First-principles data

compound & system & functional & remark & net Bader charge on the Si atom involved in the reaction at the transition state [e] & net Bader charge on the Cl atom involved in the reaction at the transition state [e] & net Bader charge on the F atom involved in the reaction at the transition state [e] & net Bader charge on the O atom involved in the reaction at the transition state [e] \\
\hline
α-cristobalite SiO₂(101) slab terminated with Cl at an areal density of 4.9 nm⁻² & etch step (*O)3SiCl + HF(g) + H2O(g) → (*O)3SiF + HCl(g) + H2O(g) (HF replacing Cl, with H2O as the proton's relay), 1.63 nm² surface cell & r2SCAN+rVV10 & charges from the smooth valence density & 3.21 & -0.74 & -0.84 & -1.33 \\